Relaxed structures from a DFT study of N on As's site at the As core of the 90° Shockley partial in GaAs (F-43m)

They can include metastable forms and reference structures, such as a clean host or a free molecule. Learned potentials proposed many of the starting structures, and made any amorphous part.

The defect in the dipole's cell (As287Ga288N), relaxed in r2SCAN:
576
Lattice="19.6274 -19.6999 0.0151 21.968 19.6999 -0.0305 0 0 16.0337" pbc="T T T"
Ga 22.716 -15.999 0.01
As 15.663 -13.538 0.013
As 22.62 -13.542 0.007
Ga 17.99 -12.717 0.01
As 10.983 -10.252 0.022
As 17.962 -10.257 0.008
Ga 20.284 -9.439 0.005
As 20.321 -6.979 0.006
As 27.201 -6.987 -0.001
Ga 22.639 -6.155 0.002
Ga 29.504 -6.192 0.019
Ga 8.596 -6.118 0.018
Ga 15.703 -6.142 0
As 8.502 -3.662 0.017
As 22.763 -3.694 0
As 29.561 -3.732 0.011
Ga 3.807 -2.87 0.014
Ga 18.191 -2.868 0
Ga 25.083 -2.864 -0.007
As 18.537 -0.423 0
Ga 1.098 0.413 0.02
As 21.158 2.872 -0.004
As 14.364 3.002 -0.01
Ga 23.495 3.704 -0.008
Ga 16.648 3.753 0
As 16.713 6.19 0.005
As 23.593 6.16 -0.004
Ga 19.006 6.995 -0.003
Ga 25.925 6.967 -0.007
Ga 32.938 6.964 -0.003
As 12.131 9.416 -0.014
As 19.022 9.443 0.001
As 25.953 9.429 -0.003
Ga 14.426 10.215 0.025
Ga 28.28 10.248 0.01
Ga 21.32 10.265 -0.007
As 21.278 12.721 -0.011
As 28.25 12.714 -0.005
Ga 16.676 13.491 -0.017
Ga 23.582 13.541 -0.013
As 23.469 15.997 -0.023
Ga 18.835 16.808 -0.025
As 3.441 -0.419 0.077
Ga 7.907 0.396 0.058
As 14.397 12.659 0.067
Ga 31.858 -2.946 0.178
Ga 13.891 0.619 0.269
As 32.413 -0.524 0.648
Ga 11.645 0.609 1.302
As 34.696 -0.574 1.724
Ga 12.179 -6.053 1.942
As 12.242 -3.57 1.851
As 28.792 -0.471 1.946
Ga 24.335 0.427 1.928
As 10.972 2.932 1.895
Ga 8.702 7.01 1.944
As 16.94 -16.815 1.993
Ga 19.259 -15.99 2.005
As 19.16 -13.537 2.011
As 26.044 -13.508 1.988
Ga 14.463 -12.743 2.022
Ga 21.469 -12.72 2.008
As 14.466 -10.261 2.011
As 21.435 -10.264 2.006
As 28.305 -10.257 1.988
Ga 30.614 -9.503 2
Ga 9.819 -9.395 2.029
Ga 16.8 -9.433 2.016
Ga 23.738 -9.436 2.006
As 30.602 -7.073 2.007
As 16.84 -6.965 2.019
As 23.766 -6.983 2.005
As 9.829 -6.902 2.016
Ga 19.177 -6.152 2.012
Ga 26.071 -6.175 2
As 5.024 -3.677 2.026
As 19.308 -3.691 2.016
As 26.165 -3.718 1.998
Ga 35.085 -2.996 1.996
Ga 21.645 -2.857 2.001
Ga 28.466 -2.926 2.013
Ga 14.686 -2.809 1.978
As 21.978 -0.408 1.983
Ga 17.504 0.413 2.031
Ga 39.251 0.434 1.962
As 4.233 2.868 1.998
As 17.727 2.872 2.004
As 24.692 2.869 1.968
Ga 34.154 3.567 2.024
Ga 20.033 3.7 2.003
Ga 27.093 3.656 1.957
Ga 6.489 3.75 1.96
Ga 13.216 3.821 1.969
As 27.109 6.123 1.987
As 34.099 6.073 1.995
As 13.271 6.241 2.001
As 20.134 6.156 2.002
Ga 29.468 6.878 2.01
Ga 15.575 6.99 2.01
Ga 22.444 6.985 2
As 15.578 9.428 2.024
As 22.474 9.444 2
As 29.481 9.386 1.996
Ga 17.867 10.251 2.004
Ga 24.791 10.265 1.999
As 17.823 12.702 1.999
As 24.762 12.726 1.994
Ga 20.111 13.527 1.993
Ga 27.082 13.561 2.001
As 19.994 15.981 1.978
Ga 22.276 16.816 1.977
As 21.942 19.273 1.98
Ga 32.875 -6.262 2.101
Ga 7.344 -2.795 2.064
As 15.213 -0.398 2.059
Ga 4.643 0.419 2.064
As 31.728 2.767 2.06
As 32.828 -3.817 2.213
As 7.027 -0.341 2.202
Ga 31.043 0.397 2.447
As 11.756 -0.361 3.632
Ga 11.193 -2.751 3.912
As 38.065 -0.426 3.91
Ga 27.649 0.402 3.9
Ga 35.682 0.427 3.873
Ga 9.857 3.8 3.924
As 9.845 6.232 3.941
As 20.422 -16.826 4.01
Ga 22.719 -15.999 4.016
As 15.675 -13.539 4.017
As 22.613 -13.547 4.013
Ga 17.997 -12.717 4.016
Ga 24.906 -12.725 4.006
As 10.985 -10.26 4.028
As 17.971 -10.259 4.014
As 24.862 -10.278 4.007
Ga 27.157 -9.48 3.997
Ga 13.307 -9.384 4.007
Ga 20.29 -9.441 4.011
As 20.327 -6.983 4.01
As 27.155 -7.045 4.005
As 13.325 -6.896 3.984
Ga 29.463 -6.33 4.011
Ga 22.64 -6.154 4.007
Ga 15.682 -6.107 4.021
Ga 8.675 -6.007 4.027
As 29.457 -3.914 4.001
As 36.22 -3.751 4.017
As 22.76 -3.698 4.003
As 15.781 -3.641 4.03
As 8.699 -3.498 4.031
Ga 3.782 -2.885 4.018
Ga 25.074 -2.875 3.998
Ga 18.164 -2.846 4.017
As 3.436 -0.428 4.015
As 25.349 -0.422 3.972
Ga 1.116 0.418 3.99
Ga 14.056 0.397 4.046
Ga 20.88 0.423 4.021
As 28.17 2.822 4.02
As 14.292 2.872 3.957
As 21.183 2.874 3.997
As 35.416 2.866 4.009
As 7.571 2.996 3.99
Ga 16.59 3.687 4.003
Ga 23.526 3.699 3.982
Ga 37.75 3.704 3.981
As 16.684 6.144 4.012
As 23.611 6.16 3.996
Ga 32.952 6.948 4.008
Ga 12.136 7.019 4.002
Ga 18.985 6.965 4.004
Ga 25.944 6.974 3.995
As 12.126 9.448 4.009
As 19.01 9.419 4.004
As 25.979 9.445 3.996
Ga 14.431 10.212 4.031
Ga 21.31 10.249 4.004
Ga 28.315 10.27 3.999
As 21.268 12.706 3.997
As 28.313 12.763 3.994
Ga 16.678 13.497 4.011
Ga 23.572 13.527 3.995
As 23.451 15.982 3.984
Ga 18.841 16.823 3.975
As 18.53 -0.403 4.074
Ga 30.581 3.612 4.088
As 30.612 6.091 4.071
As 14.409 12.647 4.065
Ga 31.662 -3.028 4.241
Ga 8.067 0.605 4.289
As 31.153 -0.627 4.771
Ga 10.307 0.597 5.327
As 28.851 -0.62 5.764
As 34.773 -0.475 5.922
Ga 39.244 0.421 5.925
As 10.942 2.922 5.905
As 16.957 -16.823 6.017
Ga 19.268 -15.998 6.021
As 19.158 -13.542 6.023
As 26.039 -13.507 6.025
Ga 14.51 -12.699 6.022
Ga 21.466 -12.725 6.021
As 21.43 -10.269 6.019
As 28.305 -10.261 6.001
As 14.486 -10.232 6.008
Ga 30.606 -9.482 6.03
Ga 9.823 -9.395 6.033
Ga 16.817 -9.422 6.016
Ga 23.731 -9.446 6.01
As 30.599 -7.051 6.038
As 16.856 -6.962 6.01
As 23.754 -6.995 6.013
As 9.829 -6.904 6.03
Ga 19.189 -6.151 6.014
Ga 26.057 -6.203 6.011
Ga 12.176 -6.051 6.008
As 26.126 -3.757 6.011
As 4.999 -3.714 6.013
As 19.319 -3.695 6.009
As 12.23 -3.564 6.006
Ga 28.424 -3.024 5.986
Ga 21.655 -2.862 6.01
Ga 35.073 -2.938 6.014
Ga 7.303 -2.817 6.013
As 21.993 -0.415 6.018
Ga 24.313 0.437 5.999
As 4.22 2.873 6.013
As 17.714 2.869 6.011
As 24.644 2.881 6.009
Ga 13.234 3.714 5.97
Ga 20.039 3.689 6.003
Ga 27.002 3.696 6.005
Ga 34.233 3.695 6.047
Ga 6.489 3.751 6.018
As 13.257 6.165 5.99
As 20.132 6.15 6.008
As 27.089 6.154 6.016
As 34.157 6.157 6.016
Ga 8.705 6.999 5.963
Ga 15.553 6.968 6.014
Ga 22.448 6.97 6.004
As 15.568 9.414 6.033
As 22.475 9.43 6.005
As 29.466 9.436 6.025
Ga 17.865 10.228 6.008
Ga 24.793 10.245 6.005
As 17.831 12.675 6.003
As 24.753 12.706 5.998
Ga 20.112 13.53 5.999
Ga 27.073 13.526 5.996
As 19.998 15.988 5.984
Ga 22.282 16.823 5.987
As 21.969 19.283 5.963
Ga 32.892 -6.281 6.089
Ga 14.643 -2.779 6.056
As 6.744 -0.406 6.094
Ga 4.463 0.41 6.053
Ga 17.331 0.423 6.071
Ga 29.431 6.96 6.052
As 32.86 -3.847 6.17
As 14.936 -0.328 6.197
As 31.91 2.828 6.162
Ga 32.552 0.45 6.462
As 10.197 -0.389 7.637
Ga 10.813 -2.777 7.913
As 25.511 -0.42 7.941
Ga 27.906 0.416 7.901
Ga 35.926 0.394 7.878
Ga 9.871 3.769 7.924
As 20.414 -16.828 8.035
Ga 22.71 -16.001 8.031
As 15.678 -13.529 8.03
As 22.618 -13.542 8.026
Ga 17.999 -12.709 8.03
Ga 24.902 -12.683 8.017
As 10.984 -10.251 8.042
As 17.969 -10.249 8.026
As 24.875 -10.238 8.017
Ga 13.316 -9.413 8.017
Ga 20.289 -9.434 8.023
Ga 27.18 -9.439 8.005
As 20.325 -6.975 8.024
As 27.199 -6.99 8.016
As 13.356 -6.941 7.991
Ga 22.642 -6.152 8.02
Ga 29.5 -6.197 8.035
Ga 8.596 -6.121 8.036
Ga 15.705 -6.138 8.018
As 36.223 -3.789 8
As 8.501 -3.664 8.034
As 15.833 -3.682 8.012
As 22.766 -3.691 8.018
As 29.558 -3.739 8.03
Ga 3.807 -2.873 8.029
Ga 18.193 -2.865 8.018
Ga 25.085 -2.862 8.011
As 18.539 -0.42 8.018
As 38.221 -0.436 7.962
Ga 1.097 0.413 8.038
Ga 20.861 0.425 8.002
As 35.449 2.828 8.022
As 7.626 2.877 7.998
As 21.168 2.873 8.018
As 28.211 2.852 7.995
As 14.367 3.002 8.006
Ga 23.509 3.704 8.023
Ga 37.755 3.713 8.007
Ga 16.65 3.755 8.013
As 9.839 6.204 7.961
As 16.713 6.192 8.019
As 23.596 6.158 8.02
Ga 12.137 6.981 7.992
Ga 19.008 6.996 8.014
Ga 25.928 6.963 8.029
Ga 32.951 6.961 8.026
As 12.13 9.414 8.004
As 19.021 9.444 8.018
As 25.955 9.424 8.021
Ga 14.425 10.214 8.042
Ga 28.285 10.233 8.04
Ga 21.321 10.263 8.009
As 21.277 12.719 8.005
As 28.253 12.705 8.017
Ga 16.683 13.47 8.005
Ga 23.582 13.538 8.003
As 23.468 15.995 7.993
Ga 18.845 16.8 7.993
As 3.44 -0.421 8.094
Ga 7.904 0.395 8.074
As 30.617 6.1 8.059
As 14.397 12.656 8.084
Ga 31.866 -3.004 8.231
Ga 30.605 3.623 8.159
Ga 13.891 0.619 8.285
As 32.419 -0.616 8.743
Ga 11.645 0.608 9.317
As 34.714 -0.606 9.753
As 12.241 -3.57 9.869
As 10.972 2.931 9.91
As 16.944 -16.816 10.049
Ga 19.261 -15.99 10.043
As 19.161 -13.537 10.032
As 26.044 -13.508 10.005
Ga 14.462 -12.746 10.033
Ga 21.47 -12.719 10.028
As 14.465 -10.264 10.027
As 21.436 -10.263 10.025
As 28.305 -10.257 10.005
Ga 30.613 -9.503 10.018
Ga 16.799 -9.434 10.032
Ga 23.739 -9.435 10.025
As 30.604 -7.073 10.024
As 16.84 -6.966 10.036
As 23.768 -6.982 10.023
As 9.828 -6.903 10.036
Ga 19.177 -6.152 10.029
Ga 26.073 -6.174 10.018
Ga 12.179 -6.054 9.962
As 5.023 -3.676 10.042
As 19.307 -3.691 10.034
As 26.167 -3.717 10.016
Ga 35.101 -3.023 10.017
Ga 21.644 -2.857 10.019
Ga 28.466 -2.921 10.028
Ga 14.685 -2.809 9.996
As 28.781 -0.467 9.976
As 21.978 -0.408 10.002
Ga 17.504 0.414 10.048
Ga 24.334 0.428 9.954
Ga 39.258 0.434 9.989
As 4.233 2.869 10.016
As 17.726 2.872 10.02
As 24.686 2.869 10.023
Ga 34.167 3.56 10.03
Ga 20.031 3.7 10.021
Ga 6.489 3.75 9.977
Ga 13.216 3.821 9.984
As 27.106 6.12 10.035
As 34.098 6.067 10.021
As 13.272 6.24 10.017
As 20.133 6.157 10.019
Ga 8.702 7.01 9.962
Ga 15.576 6.988 10.025
Ga 22.443 6.986 10.022
As 15.579 9.425 10.04
As 22.474 9.444 10.018
Ga 17.868 10.249 10.025
Ga 24.79 10.265 10.02
As 17.824 12.7 10.026
As 24.761 12.727 10.012
Ga 20.112 13.526 10.012
Ga 27.081 13.561 10.018
As 19.996 15.979 10.001
Ga 22.278 16.815 9.997
As 21.947 19.273 10.003
Ga 9.818 -9.396 10.052
Ga 32.884 -6.284 10.133
Ga 7.343 -2.795 10.08
As 15.213 -0.398 10.076
Ga 4.643 0.419 10.081
Ga 27.087 3.652 10.059
Ga 29.462 6.883 10.094
As 29.478 9.39 10.052
As 7.027 -0.341 10.219
As 32.847 -3.847 10.263
As 31.743 2.765 10.259
Ga 31.025 0.399 10.485
As 11.757 -0.361 11.649
Ga 11.193 -2.75 11.93
As 38.056 -0.424 11.931
Ga 27.64 0.421 11.936
Ga 35.67 0.428 11.897
Ga 9.859 3.8 11.94
As 20.43 -16.826 12.037
Ga 22.726 -15.997 12.038
As 15.659 -13.553 12.033
As 22.617 -13.545 12.032
Ga 17.988 -12.726 12.035
Ga 24.91 -12.72 12.024
As 10.983 -10.266 12.047
As 17.963 -10.267 12.031
As 24.869 -10.272 12.025
Ga 27.165 -9.469 12.014
Ga 13.304 -9.394 12.025
Ga 20.284 -9.446 12.029
As 20.324 -6.988 12.027
As 27.169 -7.03 12.022
As 13.324 -6.904 12.002
Ga 29.479 -6.307 12.028
Ga 22.637 -6.156 12.024
Ga 15.679 -6.112 12.039
Ga 8.674 -6.003 12.045
As 29.478 -3.879 12.019
As 22.759 -3.7 12.02
As 15.779 -3.645 12.047
As 8.699 -3.495 12.047
Ga 3.782 -2.882 12.035
Ga 25.072 -2.876 12.015
Ga 18.161 -2.849 12.035
As 3.438 -0.426 12.034
As 25.346 -0.423 11.993
Ga 1.12 0.419 12.011
Ga 20.876 0.422 12.04
As 14.29 2.871 11.973
As 21.17 2.873 12.02
As 7.573 2.996 12.005
Ga 16.586 3.686 12.018
Ga 23.507 3.699 12.016
Ga 37.692 3.692 12.024
As 16.683 6.143 12.028
As 9.846 6.233 11.958
As 23.606 6.162 12.02
Ga 32.934 6.943 12.037
Ga 12.137 7.018 12.019
Ga 18.983 6.965 12.022
Ga 25.939 6.979 12.031
As 12.128 9.447 12.025
As 19.009 9.419 12.024
As 25.975 9.45 12.02
Ga 21.308 10.251 12.022
Ga 28.307 10.289 12.029
As 21.268 12.707 12.016
As 28.309 12.776 12.016
Ga 16.679 13.504 12.04
Ga 23.571 13.529 12.013
As 23.451 15.984 12.003
Ga 18.839 16.825 11.996
As 36.217 -3.739 12.056
As 18.527 -0.405 12.092
Ga 14.056 0.397 12.063
As 28.275 2.809 12.1
As 35.323 2.856 12.07
As 30.639 6.009 12.147
Ga 14.437 10.2 12.052
As 14.418 12.632 12.092
Ga 31.686 -2.988 12.283
Ga 8.068 0.606 12.305
Ga 30.833 3.485 12.469
As 31.135 -0.534 12.846
Ga 10.308 0.598 13.343
As 28.825 -0.626 13.79
As 34.667 -0.388 13.932
Ga 39.238 0.42 13.941
As 10.942 2.922 13.921
As 16.94 -16.826 14.034
Ga 19.259 -15.998 14.038
As 19.154 -13.544 14.04
As 26.043 -13.505 14.042
Ga 14.467 -12.764 14.038
Ga 21.465 -12.727 14.037
As 14.459 -10.278 14.024
As 21.428 -10.271 14.035
As 28.307 -10.258 14.018
Ga 30.607 -9.479 14.045
Ga 9.82 -9.394 14.048
Ga 16.796 -9.449 14.033
Ga 23.731 -9.446 14.027
As 16.844 -6.982 14.027
As 23.753 -6.997 14.029
As 9.829 -6.903 14.046
Ga 19.179 -6.162 14.03
Ga 26.057 -6.204 14.027
Ga 12.176 -6.053 14.025
As 26.123 -3.759 14.027
As 4.999 -3.706 14.031
As 19.313 -3.703 14.025
As 12.229 -3.565 14.022
Ga 28.419 -3.029 14.007
Ga 21.649 -2.867 14.026
Ga 35.042 -2.874 14.03
Ga 7.304 -2.814 14.03
As 21.988 -0.419 14.035
Ga 24.307 0.437 14.017
As 4.229 2.874 14.03
As 17.704 2.868 14.028
As 24.646 2.879 14.026
Ga 13.234 3.713 13.986
Ga 20.024 3.689 14.021
Ga 27.016 3.673 14.019
Ga 6.496 3.753 14.035
As 20.127 6.149 14.026
As 27.099 6.142 14.033
As 34.088 6.074 14.034
As 13.258 6.165 14.007
Ga 8.708 7.001 13.979
Ga 15.555 6.963 14.034
Ga 22.44 6.974 14.022
As 22.471 9.433 14.023
As 29.464 9.438 14.04
Ga 17.865 10.229 14.028
Ga 24.787 10.253 14.022
As 17.832 12.679 14.026
As 24.751 12.712 14.016
Ga 20.112 13.533 14.017
Ga 27.068 13.539 14.014
As 19.997 15.992 14.004
Ga 22.282 16.825 14.005
As 21.965 19.285 13.98
As 30.6 -7.046 14.055
Ga 32.894 -6.286 14.104
Ga 14.642 -2.78 14.073
As 6.747 -0.404 14.111
Ga 4.466 0.41 14.071
Ga 17.328 0.421 14.088
Ga 33.903 3.584 14.087
Ga 29.446 6.96 14.067
As 15.571 9.408 14.055
As 32.862 -3.847 14.192
As 14.934 -0.33 14.214
N 31.969 2.822 14.205
Ga 32.445 0.819 14.435
As 10.198 -0.388 15.654
Ga 30.836 3.499 15.824
Ga 10.814 -2.776 15.929
Ga 27.9 0.42 15.908
Ga 35.899 0.409 15.874
As 28.314 2.838 15.943
Ga 9.874 3.77 15.942
As 20.421 -16.828 16.043
Ga 24.904 -12.681 16.033
As 24.877 -10.237 16.033
Ga 13.315 -9.421 16.031
Ga 27.182 -9.436 16.022
As 13.355 -6.947 16.006
As 36.205 -3.76 16.008
As 15.832 -3.685 16.028
As 25.509 -0.424 15.956
As 38.198 -0.428 15.971
Ga 20.858 0.423 16.018
As 35.349 2.83 16.006
As 7.629 2.878 16.016
Ga 37.696 3.708 15.995
As 30.65 6.02 16.013
As 9.841 6.205 15.978
Ga 12.139 6.982 16.008
